Cd₂OS (space group Cmc2₁) by r2SCAN -> volume 19.0 Å³ per atom
GaSCl (space group Pmn2₁), T = 600 K by r2SCAN+rVV10 -> lattice thermal conductivity (a) 2.8 W/(m K)